Computed values

compound; system; theory; remark; surface segregation energy referenced to layer 6, negative if favored [eV]
hydrogen-covered silicon (110) surface; neutral S atom on Si's site, in-plane supercell area 1.25 nm²; HSE06-D3(BJ)//r2SCAN+rVV10; "r2SCAN+rVV10 missed its lab check; includes a rearrangement of the surface"; -0.70